adsorbed Mo4 cluster on an α-cristobalite SiO2(101) slab with areal densities of 2.4 nm⁻² for OSi(CH3)3 and 2.4 nm⁻² for OH, lowest-energy structure found, unreacted with the surface | r2SCAN+rVV10 (remark: this method missed its lab check; may include a change of the surface itself; an atom lies within the surface; rests on an intact structure that is metastable against reacting with the surface) | ΔE per atom relative to bulk metal: 3.57 eV | Eb = (E_slab + n E_atom − E_cluster/slab)/n: 2.41 eV | energy cost of dividing into two surface-bound clusters with 2 and 2 atoms: 2.62 eV
adsorbed Cu6 cluster on fully passivated Si(100)-(2×1) with one Si–OH and one Si–H bond per dimer and every OH on the same side of the dimer row, lowest-energy structure found, unreacted with the surface | DFT-PBEsol (remark: the same calculation in r2SCAN+rVV10 missed its lab check; an atom lies within the surface; rests on an intact structure that is metastable against reacting with the surface; the flat form isn't level) | ΔE per atom relative to bulk metal: 1.02 eV | Eb = (E_slab + n E_atom − E_cluster/slab)/n: 3.05 eV | energy cost of dividing into two surface-bound clusters with 4 and 2 atoms: 1.03 eV | energy cost of dividing into two surface-bound clusters with 3 and 3 atoms: 1.21 eV
Ag5 cluster on defective freestanding 1L-MoS2, with 1 of every 16 top-face S atoms missing, lowest-energy structure found, unreacted with the surface | rev-vdW-DF2 (remark: the same calculation in r2SCAN+rVV10 missed its lab check) | ΔE per atom relative to bulk metal: 0.93 eV | Eb = (E_slab + n E_atom − E_cluster/slab)/n: 1.84 eV
supported Pt_2 cluster on bare m-HfO2(-111), lowest-energy structure found, unreacted with the surface | r2SCAN+rVV10 (remark: this method missed its lab check; a lower structure may have been missed) | ΔE per atom relative to bulk metal: 2.23 eV | Eb = (E_slab + n E_atom − E_cluster/slab)/n: 3.88 eV
Co_4/NH-TiN(111) (full NH layer on the next N sites), lowest-energy structure found, unreacted with the surface | r2SCAN+rVV10 (remark: this method missed its lab check; an idealized termination; the reference is hcp Co, though this method puts fcc lower) | ΔE per atom relative to bulk metal: 1.67 eV